[PBEsol on rescaled r2SCAN geometries] Mo (Im-3m), freestanding 0.67 nm (110) film, thickness: 3 atomic layers, top-side adsorbate: ordered F at 7.1 atoms/nm², temperature: 300 K, transport direction: [001] (remark: not checked against measurements): ballistic conductance per width (Fermi level shifted by -0.2 eV) = 11.3 G₀/nm, ballistic conductance per width (Fermi level shifted by -0.1 eV) = 10.1 G₀/nm, ballistic conductance per width (Fermi level shifted by +0.1 eV) = 9.55 G₀/nm, ballistic conductance per width (Fermi level shifted by +0.2 eV) = 10.6 G₀/nm